* aqueous cleavage of the Si-O bond of Si(OH)3-OB(OH)3⁻ (a cluster model of borosilicate glass) by F⁻, with 3 extra explicit water molecules and 1 M etchant, via an associative route: ωB97M-V/SMD//B3LYP-D4 (remark: this method missed its lab check; in ωB97M-V/SMD it lies below a neighboring minimum, so is no barrier from that side; continuum solvation is poor at so high a charge) Gibbs free energy change from the isolated reactants to the second transition state (hydrogen transfer) at 25 °C 71.5 kJ/mol
* Si(NH$_{2}$)$_{3}$-N(SiH$_{3}$)$_{2}$ + H2O reaction in aqueous solution (Si–N cleavage, silicon nitride cluster model), neat H₂O, associative path, 3 added explicit H₂O: DLPNO-CCSD(T)/CBS//B3LYP-D4 plus ωB97M-V/SMD solvation (remark: this method missed its lab check; in ωB97M-V/SMD it lies below a neighboring minimum, so is no barrier from that side) Gibbs free energy change from the isolated reactants to the second transition state (hydrogen transfer) at 25 °C 60.9 kJ/mol
* reaction of HF with Si(NH$_{2}$)$_{3}$–N(CH$_{3}$)SiH$_{3}$ (model compound for SiCN) that cleaves the Si–N linkage in aqueous solution, with 3 extra explicit water molecules and 1 M etchant, via an associative route: PBE0-D3(BJ)/SMD//B3LYP-D4 (remark: this method missed its lab check; in ωB97M-V/SMD it lies below a neighboring minimum, so is no barrier from that side) Gibbs free energy change from the isolated reactants to the second transition state (hydrogen transfer) at 25 °C -5.4 kJ/mol
* the aqueous cleavage of the Si-N bond of Si(OH)3-NH2 (a cluster model of silicon nitride) by water (helped by NH3), 3 further explicit waters, etchant at 1 mol/L, associative path: DLPNO-CCSD(T)/CBS//B3LYP-D4 plus ωB97M-V/SMD solvation (remark: this method missed its lab check; in ωB97M-V/SMD it lies below a neighboring minimum, so is no barrier from that side) Gibbs free energy change from the isolated reactants to the second transition state (hydrogen transfer) at 25 °C 17.4 kJ/mol
* the aqueous cleavage of the Si-O bond of SiF3-OSO2OH (a cluster model of SiO2 in sulfuric acid) by acid hydrolysis with H3O⁺, 3 further explicit waters, etchant at 1 mol/L, associative path: r2SCAN-D4/SMD//B3LYP-D4 (remark: this method missed its lab check; no saddle was found, so a constrained structure stands in for it; probably too high, as the hydronium must stay beside the bond) relative free energy of TS2 at 25 °C (Si-O bond formation, separated reactants taken as zero) 14.6 kJ/mol
* aqueous cleavage of the Ge-Si bond of GeH-Si at a corner of a ten-atom cage cut from silicon and capped with H, as on a (111) face, with Si elsewhere (a cluster model of SiGe) by water, direct mechanism in pure water, no adduct, 3 extra explicit H2O: ωB97M-V/SMD//B3LYP-D4 (remark: this method missed its lab check; in ωB97M-V/SMD it lies below a neighboring minimum, so is no barrier from that side) Gibbs free energy change from the isolated reactants to the second transition state (hydrogen transfer) at 25 °C 169.5 kJ/mol
* the aqueous cleavage of the Si-O bond of Si(OH)3-OZr(OH)3 (a cluster model of a silicate of Zr) by water (helped by H3PO4), 3 further explicit waters, etchant at 1 mol/L, associative path: ωB97M-V/C-PCM//B3LYP-D4 (remark: this method missed its lab check; in ωB97M-V/SMD it lies below a neighboring minimum, so is no barrier from that side; includes the metal's uptake of water; the metal may hold too few waters; forms with a further bridge, which can be much lower, were left out) Gibbs free energy change from the isolated reactants to the second transition state (hydrogen transfer) at 25 °C -5.5 kJ/mol
* the aqueous cleavage of the Si-N bond of Si(NH2)3-NHSiF3 (a cluster model of silicon nitride) by HF with H3O⁺, 3 further explicit waters, etchant at 1 mol/L, its parts already together, associative path: ωB97M-V/C-PCM//B3LYP-D4 (remark: this method missed its lab check; in ωB97M-V/SMD it lies below a neighboring minimum, so is no barrier from that side) free energy at 25 °C of the second activated complex (2 hydrogen transfers) relative to the sum of the individual reactant free energies -34.2 kJ/mol
* the aqueous cleavage of the Si-N bond of Si(NH2)3-NH2 (a cluster model of silicon nitride) by HO2⁻ (keeping its O-O bond), 3 further explicit waters, etchant at 1 mol/L, associative path: LC-ωPBE-D3(BJ)/SMD//B3LYP-D4 (remark: this method missed its lab check; in ωB97M-V/SMD it lies below a neighboring minimum, so is no barrier from that side) Gibbs free energy change from the isolated reactants to the second transition state (hydrogen transfer) at 25 °C 31.8 kJ/mol
* HF$_{2}$⁻ attack in aqueous solution that breaks the Si–Si bond of Si(OH)-Si at a (111)-type corner of a ten-atom silicon cage passivated with hydrogen, with 3 extra explicit water molecules and 1 M etchant, via an associative route: r2SCAN-D4/SMD//B3LYP-D4 (remark: this method missed its lab check; no saddle was found, so a constrained structure stands in for it) free energy of the second transition state (Si–Si bond breaking with hydrogen transfer) with respect to the isolated reactants at 25 °C 62.7 kJ/mol
* Si-O bond breaking by HF$_{2}$⁻(aq) in SiO$_{2}$ modeled as a Si(OSiH$_{3}$)(OH)$_{2}$-OSiH$_{3}$ cluster, with 3 extra explicit water molecules and 1 M etchant, via an associative route: PBE0-D3(BJ)/SMD//B3LYP-D4 (remark: this method missed its lab check; in ωB97M-V/SMD it lies below a neighboring minimum, so is no barrier from that side; the vibrations don't confirm a saddle) Gibbs free energy change from the isolated reactants to the second transition state (hydrogen transfer) at 25 °C 39.8 kJ/mol
* the aqueous cleavage of the Si-O bond of Si(OSiH3)2(OH)-OH (a cluster model of SiO2) by HF with H3O⁺, 3 further explicit waters, etchant at 1 mol/L, its parts already together, associative path: r2SCAN-D4/SMD//B3LYP-D4 (remark: this method missed its lab check; in ωB97M-V/SMD it lies below a neighboring minimum, so is no barrier from that side) Gibbs free energy change from the isolated reactants to the second transition state (hydrogen transfer) at 25 °C 40.3 kJ/mol, Gibbs energy ΔG of transition state 3 (hydrogen transfer step) with respect to infinitely separated reactants at 25 °C 36.3 kJ/mol, relative Gibbs energy of TS4 (hydrogen transfer, 25 °C, separated reactants taken as zero) 33.3 kJ/mol
* breaking of the Si-O bond of SiH$_{3}$-OH with H$_{3}$PO$_{4}$ as the aqueous etchant, with 3 extra explicit water molecules and 1 M etchant, via an associative route: PBE0-D3(BJ)/SMD//B3LYP-D4 (remark: this method missed its lab check; no saddle was found, so a constrained structure stands in for it) Gibbs free energy of TS2 (Si–O bond cleavage) relative to the separated reactants at 25 °C 31.0 kJ/mol
* Si–N bond cleavage in Si(CH$_{3}$)(NH$_{2}$)$_{2}$-NHSiH$_{3}$ (a cluster model of SiCN) by HF together with H$_{3}$O⁺ in aqueous solution, microsolvated by 3 additional H2O, c(preassociated etchant) = 1 mol/L, associative path: ωB97M-V/SMD//B3LYP-D4 (remark: this method missed its lab check; in ωB97M-V/SMD it lies below a neighboring minimum, so is no barrier from that side) free energy at 25 °C of the second activated complex (2 hydrogen transfers) relative to the sum of the individual reactant free energies -55.9 kJ/mol, Gibbs energy ΔG of transition state 3 (hydrogen transfer step) with respect to infinitely separated reactants at 25 °C -54.0 kJ/mol
* aqueous cleavage of the Si-N bond of Si(OH)2-NH in the ring Si(OH)2NH(SiH2NH) (a cluster model of silicon nitride) by water, neat H₂O, associative path, 3 added explicit H₂O: DLPNO-CCSD(T)/CBS//B3LYP-D4 plus ωB97M-V/SMD solvation (remark: this method missed its lab check; in ωB97M-V/SMD it lies below a neighboring minimum, so is no barrier from that side) Gibbs free energy of TS2 (Si–N bond cleavage with 3 H transfers) relative to the separated reactants at 25 °C 39.5 kJ/mol
* aqueous cleavage of the Si-O bond of Si(CH2Cl)(OH)2-OSiH3 (a cluster model of a low-k film or a silane's monolayer) by HF, with 3 extra explicit water molecules and 1 M etchant, via an associative route: DLPNO-CCSD(T)/CBS//B3LYP-D4 plus ωB97M-V/SMD solvation (remark: this method missed its lab check; in ωB97M-V/SMD it lies below a neighboring minimum, so is no barrier from that side) Gibbs free energy change from the isolated reactants to the second transition state (hydrogen transfer) at 25 °C 48.9 kJ/mol, G$_{rel}$ of the 3rd TS (Si-O bond-breaking step, T = 25 °C, zero at isolated reactants) 44.6 kJ/mol
* rupture of the Si–O linkage of Si(OSiH$_{3}$)$_{2}$F-OSiH$_{3}$ (a molecular model of SiO$_{2}$) on attack by HF together with H$_{3}$PO$_{4}$ in water, microsolvated by 3 additional H2O, c(preassociated etchant) = 1 mol/L, associative path: r2SCAN-D4/SMD//B3LYP-D4 (remark: this method missed its lab check; in ωB97M-V/SMD it lies below a neighboring minimum, so is no barrier from that side) Gibbs free energy change from the isolated reactants to the second transition state (hydrogen transfer) at 25 °C 38.6 kJ/mol
* Ge–Ge bond cleavage in the SiGe cluster model GeH(SiH$_{3}$)$_{2}$-GeH$_{3}$ by HF$_{2}$⁻ in aqueous solution, 3 additional explicit water molecules, 1 M etchant, direct pathway without adduct formation: r2SCAN-D4/SMD//B3LYP-D4 (remark: this method missed its lab check; no saddle was found, so a constrained structure stands in for it; a structure keeps a stray imaginary mode) G(TS2) − G(separated reactants) for the Ge–O bond-forming and H-transfer step at 25 °C 157.7 kJ/mol
* HF-mediated Nb–O bond scission in the Nb2O5 model cluster NbO(OH)2-ONbO(OH)2 in water, pathway with the entering group first bound to the metal, at 1 M etchant with 3 more explicit waters: ωB97M-V/C-PCM//B3LYP-D4 (remark: this method missed its lab check; no saddle was found, so a constrained structure stands in for it; includes the metal's uptake of water; the metal may hold too few waters; forms with a further bridge, which can be much lower, were left out) Gibbs free energy of TS2 (Nb–O bond cleavage) relative to the separated reactants at 25 °C -23.1 kJ/mol
* the aqueous cleavage of the Ge-Ge bond of GeH2(GeH3)-GeH3 (a cluster model of germanium) by water, 3 further explicit waters, in pure water, direct path with no adduct: LC-ωPBE-D3(BJ)/SMD//B3LYP-D4 (remark: this method missed its lab check; in ωB97M-V/SMD it lies below a neighboring minimum, so is no barrier from that side) Gibbs free energy change from the isolated reactants to the second transition state (hydrogen transfer) at 25 °C 158.7 kJ/mol
* aqueous cleavage of the Si-F bond of Si(OSiH3)3-F (a cluster model of fluorinated SiO2) by water (helped by NH4⁺), with 3 extra explicit water molecules and 1 M etchant, via an associative route: ωB97M-V/C-PCM//B3LYP-D4 (remark: this method missed its lab check; in ωB97M-V/SMD it lies below a neighboring minimum, so is no barrier from that side) Gibbs free energy change from the isolated reactants to the second transition state (hydrogen transfer) at 25 °C 73.6 kJ/mol
* reaction of H$_{2}$SO$_{4}$ with Ge(OH)$_{3}$–OGe(OH)$_{3}$ (model compound for GeO$_{2}$) that cleaves the Ge–O linkage in aqueous solution, microsolvated by 3 additional H2O, c(preassociated etchant) = 1 mol/L, associative path: LC-ωPBE-D3(BJ)/SMD//B3LYP-D4 (remark: this method missed its lab check; in ωB97M-V/SMD it lies below a neighboring minimum, so is no barrier from that side) Gibbs free energy change from the isolated reactants to the second transition state (hydrogen transfer) at 25 °C 33.1 kJ/mol, Gibbs energy ΔG of transition state 3 (hydrogen transfer step) with respect to infinitely separated reactants at 25 °C 32.6 kJ/mol, ΔG‡ of TS4 (Ge–O bond scission) measured from the separated reactants at 25 °C 33.5 kJ/mol
* NH$_{3}$-mediated Ga–As bond hydrolysis in Ga(OH)$_{2}$(H$_{2}$O)–AsH$_{2}$ (GaAs cluster model) in water, 3 additional explicit water molecules, 1 M etchant, hydrolysis: r2SCAN-D4/SMD//B3LYP-D4 (remark: this method missed its lab check; in ωB97M-V/SMD it lies below a neighboring minimum, so is no barrier from that side; includes the metal's uptake of water; the metal may hold too few waters) Gibbs free energy of TS2 (Ga–As bond cleavage) relative to the separated reactants at 25 °C 27.1 kJ/mol
* Ge–Ge scission by HF in aqueous media (germanium modeled as the Ge(GeH$_{3}$)$_{2}$(OH)–GeH$_{3}$ cluster), 3 additional explicit water molecules, 1 M etchant, direct pathway without adduct formation: r2SCAN-D4/SMD//B3LYP-D4 (remark: this method missed its lab check; in ωB97M-V/SMD it lies below a neighboring minimum, so is no barrier from that side) Gibbs free energy change from the isolated reactants to the second transition state (hydrogen transfer) at 25 °C 114.7 kJ/mol